With DFT (PBE), we obtain for a neutral carbon vacancy (VC) in Ge₅C (#189) (supercell size: 36 atoms) a mean outward shift of the defect site's first shell of neighbours of 0.341 Å and a largest shift of a host atom of 0.341 Å. With PET-OMat-S+D3(BJ) (machine-learned potential), we obtain for Ga2SeS (P-6m2) a volume of 23 Å³/atom. Calculations on YCBr (#12) with PBE+D3(BJ) yield a density of states within about 0.2 eV of the Fermi level of 0.275 states/eV per atom. Calculations on a neutral zinc-on-platinum antisite (ZnPt) in Cu3Au-type Pt₃Zn (supercell size: 32 atoms) with DFT (PBEsol) yield a density of states within about 0.4 eV of the Fermi level of 0.722 states/eV per atom. With SevenNet-0+D3(BJ) (machine-learned potential), we obtain for GaAlO₃ (#9) a volume of 14 Å³/atom. Calculations on Rh₂CoNiTi₂Al₂ (#65) with r2SCAN+rVV10 (remark: doubtful) yield a magnetic moment of 0.2 μB/atom. With revPBE, we obtain for the (111) W surface (slab thickness = 7.4 Å) a work function of 4.2 eV. In experiments on it, the work function is 4.6 eV ((111) face, clean substrate before CO adsorption). Calculations on VN (#194) with DFT (PBEsol) yield a density of states within about 0.4 eV of the Fermi level of 0.489 states/eV per atom.